- clean C54-TiSi2(001) surface, tetrakis(dimethylamido)hafnium adsorbed on a full inhibitor layer of acetic acid (bound by AcOH → C2H3O2* + H*; 3.2 per nm²), less one molecule per cell,, 1.57 nm² cell, gas at 10 Pa: transition-state theory on optB88-vdW//r2SCAN+rVV10 (remark: not checked against measurements; the slab has a lower form; with estimated vibrations) log10 of the equilibrium fractional coverage by the intact molecule, ignoring reactions (250 °C) -3.4
- β-Si3N4, Sn at the Si position (Sn(Si)), neutral, 1e20 defects/cm³, averaged over directions: PBEsol (partly with r2SCAN force constants) + T-matrix and Boltzmann transport (remark: the same calculation in r2SCAN missed its lab check; may not be converged in the phonon mesh; this method makes the pure crystal's conductivity far too high) lattice thermal conductivity at 200 K 75.7 W/(m K), lattice thermal conductivity at 400 K 47.6 W/(m K), lattice thermal conductivity at 600 K 35.3 W/(m K)
- NiAl (Pm-3m, #221), under a constant hydrostatic tension of 2 GPa, in tension along [111], other stresses relaxed, stress and strain counted from the hydrostatic state: DFT (r2SCAN) (remark: past the first instability in r2SCAN) transverse strain (perpendicular to the load and to [1-10], at 12.5% tensile strain) -2.3 %, transverse strain (perpendicular to the load and to [1-10], at 15% tensile strain) -2.8 %, transverse strain (perpendicular to the load and to [1-10], at 17.5% tensile strain) -3.3 %, transverse strain (perpendicular to the load and to [1-10], at 20% tensile strain) -3.8 %, transverse strain (perpendicular to the load and to [1-10], at 22.5% tensile strain) -4.2 %, transverse strain (perpendicular to the load and to [1-10], at 25% tensile strain) -4.7 %
- Si (Fd-3m) with As on 1.85% of the Si sites (9.2×10²⁰ cm⁻³), periodic array of neutral dopants, at the undoped r2SCAN lattice: DFT (r2SCAN) (remark: not checked against measurements) change from spin-orbit coupling in the Fermi level's depth in the band (undoped host with as many electrons in rigid bands) 0.000 eV
- gaseous La(OMe), name: methoxolanthanum: PBE0-D3(BJ)//ωB97X-D3(BJ) electronic energy of the triplet relative to the singlet 0.14 eV
- interstitial H in the stack Mo(110)/amorphous SiO2/Mo(110), with 1.8 additional O/nm², 1.0 Å from the electrode's outer plane at interface 1, 8.9×10¹³ per cm²: hybrid DFT (HSE06) (remark: one site in one model; only its sign was checked against measurements) shift of the electron barrier (positive if the effective work function rises) 0.03 eV
- F at the Σ5 symmetric tilt grain boundary with [001] tilt axis and (310) GB plane in bcc Mo, one solute atom per 0.78 nm²: DFT-PBEsol (remark: only its sign in r2SCAN was checked against measurements) Rice-Wang change in the work of separation per solute atom (negative if embrittling) (solute at its most stable site on either fracture surface) -3.39 eV
- amorphous Na2Si2O5 network, reaction Si-O + H2O → Si-OH + H-O of one molecule with one Si-O bond, at one 1.57 Å bond picked for a low transition state, with the attacked Si bonded to 4 O, and the leaving O to 1 Si and 3 Na at angles of 119°, 119° and 120° to the bond: transition-state theory on r2SCAN+rVV10 (remark: not checked against measurements; a learned potential made the glass; other bonds change too; the search is unsure in glasses with a metal; includes the molecule's move from another atom, where it may react more easily; the attacked bond doesn't fully break; no tunnelling or back reaction) log10 of the rate constant in s⁻¹ (once the molecule is beside the bond, 400 °C) 4.2, log10 of the rate constant in s⁻¹ (once the molecule is beside the bond, 900 °C) 7.9
- CCNH adsorbed on the Ni/Si-terminated NiSi(111) surface: rev-vdW-DF2 shortest bond from adsorbate C to surface Si 1.87 Å, shortest bond from adsorbate C to surface Ni 2.08 Å, shortest bond from adsorbate N to surface Si 1.83 Å, shortest bond from adsorbate N to surface Ni 2.08 Å, C-C bond length within the adsorbate 1.41 Å, C-N bond length within the adsorbate 1.47 Å
- one Sc atom on free-standing monolayer h-BN with a four-atom hole (one N and its three neighbours), where it lands, in a periodic sheet of 68 atoms: HSE06+rVV10 on r2SCAN+rVV10 geometries highest filled level relative to the vacuum (on the atom's side) -6.38 eV, lowest empty level relative to the vacuum (on the atom's side) -5.64 eV
- 4H-SiC(0001), with one H on each top Si atom, etch step (*C)3SiH + NF2(g) → (*C)3Si• + NHF2(g) (NF2• taking H), 0.98 nm² cell: transition-state theory on HSE06-D3(BJ)//r2SCAN+rVV10 with a ωB97M-V cluster correction (remark: r2SCAN+rVV10 missed its lab check on barriers; on the hexagonally stacked one of this polytype's two terraces; semilocal DFT tends to lower or remove radicals' barriers; the products lie above the transition state) log10 of the rate of crossing the barrier in s⁻¹ (from the gas at 1 Torr, per free site, 25 °C) -12.4, log10 of the rate of crossing the barrier in s⁻¹ (from the gas at 1 Torr, per free site, 250 °C) -5.9, log10 of the rate of crossing the barrier in s⁻¹ (from the gas at 1 Torr, per free site, 600 °C) -2.3, log10 of the rate constant of crossing the barrier in s⁻¹ (from the adsorbed state, 25 °C) -3.8
- Cu2O(100) with 5.6 bridging OH per nm² (a model of copper's native oxide), reaction O-H* + HfCp(NMe2)3 → O-Hf(C5H5)(NMe2)2* + HNMe2 (HfCp(NMe2)3 = (cyclopentadienyl)tris(dimethylamido)hafnium), 1.43 nm² cell, gas at 10 Pa: transition-state theory on HSE06-D3(BJ)//r2SCAN+rVV10 (remark: r2SCAN+rVV10 missed its lab check on sticking probabilities) log10 of the net rate per site in s⁻¹, ignoring competing reactions (150 °C) 4.1, log10 of the net rate per site in s⁻¹, ignoring competing reactions (250 °C) 4.1, log10 of the net rate per site in s⁻¹, ignoring competing reactions (350 °C) 3.9, log10 of the net rate per site in s⁻¹, ignoring competing reactions (450 °C) 3.3
- clean tungsten (110) surface, reaction HfCp(NMe2)3 → C11H22HfN3* + H* (by C-H scission; HfCp(NMe2)3 = (cyclopentadienyl)tris(dimethylamido)hafnium) at a full inhibitor layer of hexafluoroacetylacetone (enol) (bound by Hhfac → C5HO2F6* + ½ H2; 2.0 per nm²), 1.48 nm² cell: r2SCAN+rVV10 (remark: not checked against measurements) transition-state energy (relative to the separated reactants) -0.56 eV, activation barrier (from the adsorbed state) 0.50 eV, shift of the transition-state energy by the inhibitor (inhibited less uninhibited surface, each at its best site) 2.65 eV
- SiH2Cl2 adsorbate on NiSi2(111), Si-terminated: optB88-vdW//rev-vdW-DF2 (remark: the same calculation in rev-vdW-DF2 missed its lab check on binding energies) harmonic free energy of adsorption at 10 Pa (200 °C) 0.71 eV, harmonic free energy of adsorption at 10 Pa (300 °C) 0.94 eV, harmonic free energy of adsorption at 10 Pa (400 °C) 1.16 eV
- Cu (Fm-3m, #225), Sb solute–vacancy exchange jump into a neighboring Cu site, 2.53 Å jump with fractional vector 0, 0.5, 0.5: r2SCAN + a wind-force scattering model (remark: this method missed its lab check) electron-wind coefficient K, the wind's effective charge times the resistivity (negative if pushed along the electron flow) (current along the jump) -340 μΩ cm
- reaction Co(acac)* → Co(CH3C(O)CHC(CH2)O)* + H* on Co(0001), acac: acetylacetonate: rev-vdW-DF2 (remark: this method puts whole depositions too far uphill) reaction energy (each species adsorbed separately) -0.40 eV
- amorphous In-Ga-Zn oxide (In:Ga:Zn = 1:3:2), O atom (bonded to 2 In and 2 Ga at 1.96 to 2.33 Å), defect-free, quenched sample 1: HSE06 on r2SCAN geometries (remark: such values missed their lab check; a learned potential made the glass) quadrupole coupling C_Q of ¹⁷O 2.71 MHz
- zincblende Si0.5Ge0.5 (F-43m, #216), O–B defect pair (O(i)–B(Ge)), an ordered alloy, charge -1, atom: Si with 1 B at 2.09 Å and 3 Ge at 2.39 to 2.44 Å, 2.1 Å from the defect: HSE06 ΔSCF on r2SCAN geometries (remark: such values missed their lab check; one k-point can split like atoms by about 0.3 eV; the frozen core may make Si's shifts 10 to 20% too large) core-level Si 2p binding-energy shift (relative to the perfect crystal) -0.55 eV
- interstitial H near the interface of nitrided SiO2 on 4H-SiC(11-20), 1.5 Å into the 4H-SiC from interface 2, bonded to 1 N at charge +1, bonded to 2 Si at charge -1: HISS (remark: one site in one model; a metastable level in HSE06; the same calculation in HSE06 missed its lab check) transition level above valence band of 4H-SiC (+1/0) 2.34 eV
- N substituting for Se in free-standing monolayer 1T-SnSe2: r2SCAN+rVV10 (remark: such values missed their lab check) transition level above valence band (+2/+1) -0.65 eV, transition level below conduction band (+2/+1) 1.76 eV, transition level relative to the vacuum level (+2/+1) -6.99 eV, transition level above valence band (+1/0) 0.38 eV, transition level below conduction band (+1/0) 0.72 eV, transition level relative to the vacuum level (+1/0) -5.96 eV
- polar orthorhombic (Pca2_1) Hf0.5Zr0.5O2, Al on 6.25% of cation sites, Ge on 3.12% of cation sites, compensating O vacancies on 1.56% of O sites, stress-free, one quasi-random Zr15Hf14Al2GeO63 cell, uniform polarization reversal with oxygen crossing the cation planes, through Pbcm: DFT (LDA) (remark: the same calculation in r2SCAN+rVV10 missed its lab check; real films switch at far lower fields) intrinsic coercive field from the path's steepest slope (forward) 19.0 MV/cm, intrinsic coercive field from the path's steepest slope (backward) 17.0 MV/cm
- gas-phase ligand-exchange reaction WF6 + Si2H6 → WHF5 + SiH3SiH2F: CCSD(T)//ωB97X-D3(BJ) (remark: not checked against measurements) reaction enthalpy at 298 K 49.7 kJ/mol
- rutile TiO2 with 1 Al for Ti and 1 Ta for Ti in 8 formula units, lowest arrangement found, (101) film clamped to the lattice of IrO2, space group P1, the ideal rutile cell's axes, single domain at 0 K and fixed strain: DFT (LDA) (remark: the same calculation in r2SCAN+rVV10 missed its lab check; for one orientation of the dopants; undoped rutile TiO2 comes out much too soft) permittivity between fields of ±1 MV/cm (normal to the film) 102, polarization induced by 1 MV/cm (normal to the film, in the stiffer sense) 8.32 μC/cm², energy density stored at 1 MV/cm (normal to the film, in the stiffer sense) 4.04 J/cm³
- t-HfO2 (space group P42/nmc) with uncompensated vacancies on 3.12% of the O sublattice, clamped to the polar phase's (001) plane at -2% biaxial strain, in its own lowest orientation, Hf32O62 cell: HSE06 on r2SCAN+rVV10 geometries (remark: not checked against measurements) calculated band gap (counting any defect levels) 2.17 eV
- an O vacancy in amorphous In-Ga-Zn oxide (In:Ga:Zn = 1:1:4), 156-atom sample no. 4: DD-PBE0 + transition-state theory with r2SCAN prefactors (remark: a learned potential made the glass; not checked against measurements) activation energy of the defect's diffusivity (charge +2, 100 to 400 °C) 1.58 eV, log10 of the diffusivity's Arrhenius prefactor in cm²/s (charge +2, 100 to 400 °C) -0.3
- gaseous AsF2Br, name: bromodifluoroarsine: binary-encounter-Bethe (BEB) theory on Hartree-Fock orbitals with an ωB97M-V threshold (remark: not checked against measurements) total electron-impact ionization cross section at 100 eV 8.19 Å², total electron-impact ionization cross section at 200 eV 6.76 Å², total electron-impact ionization cross section at 500 eV 4.12 Å², total electron-impact ionization cross section at 1000 eV 2.54 Å²
- wurtzite GaN containing 33.3 at.% lanthanum relative to total cations, (0001) film at -3% biaxial strain, one quasi-random Ga32La16N48 cell, single domain: DFT-PBEsol (remark: not checked against measurements) piezoelectric constant e31 -1.01 C/m², piezoelectric constant e15 -0.78 C/m², piezoelectric constant e31,f of a clamped film -0.95 C/m²
- the gas-phase dissociative ionization e⁻ + SiCl2(SMe2) → SiCl(SMe2) + Cl⁺ + 2 e⁻: PBE0-D3(BJ)//ωB97X-D3(BJ) (remark: not checked against measurements) thermochemical threshold energy at 0 K 17.18 eV
- Li2AuIn (F-43m, #216), averaged over orientations, single crystal with fully diffuse surfaces: r2SCAN + a Boltzmann size-effect model (remark: not checked against measurements; its bulk resistivity comes from a calculation that missed its lab check) thin-film resistivity at 295 K (5 nm thick) 18.0 μΩ cm, thin-film resistivity at 295 K (10 nm thick) 13.6 μΩ cm, thin-film resistivity at 295 K (20 nm thick) 11.2 μΩ cm, thin-film resistivity at 295 K (50 nm thick) 9.76 μΩ cm
- RhAl (Pm-3m), antisite disorder, long-range order parameter 0.75, where 1 is ordered and 0 random: DFT-PBEsol shortest distance from Al to the nearest Al 2.53 Å, shortest distance from Al to the nearest Rh 2.33 Å, shortest distance from Rh to the nearest Rh 2.54 Å
- substitutional Y_Hf defect at the (010) 180° domain wall of Pca2_1 HfO2, with the tetragonal pattern kept and the polar layers in register, at -1% biaxial strain across the polar axis, charge -1, defect at (0, 0, 0) of the non-polar parent's cell, one defect per 53 Å² of wall: r2SCAN+rVV10 shortest bond of Y (at its best place at the wall) 2.19 Å, Bader charge of Y (at its best place at the wall) 2.25 e, shortest bond of Y (in its preferred domain) 2.14 Å, Bader charge of Y (in its preferred domain) 2.24 e
- (110) In0.5Ga0.5As capped with Al2O3, In atom (bonded to 4 As at 2.65 to 2.68 Å; 2.6 Å into the In0.5Ga0.5As from the interface) in a stack: r2SCAN ΔSCF on HSE06 geometries (remark: atoms' shifts narrowly missed their lab check; one small model of the interface; the alloy is an ordered stand-in) core-level In 3d binding-energy shift (relative to the mean line inside the In0.5Ga0.5As) 0.02 eV